Calculations on CaNiSnGe2 (space group I4mm) with WC yield a calculated bandgap of 0.00 eV. With MACE-MPA-0 (machine-learned potential), we obtain for orthorhombic TaNbRu2Co2Pt2 (space group Pmmm) (m/n superlattice, m = 2, n = 2) an E_form of -0.39 eV atom⁻¹. Calculations on tetragonal Mg2Cd2CoCu3 (space group P4/mmm) (m/n superlattice, m = 2, n = 2) with DFT-PBEsol yield a volume of 14.9 Å³ per atom. With BEEF-vdW, we obtain for L12 TiIr3 (space group Pm-3m) (remark: doubtful: it includes the strain energy of another functional's geometry) an E_form of -0.70 eV atom⁻¹.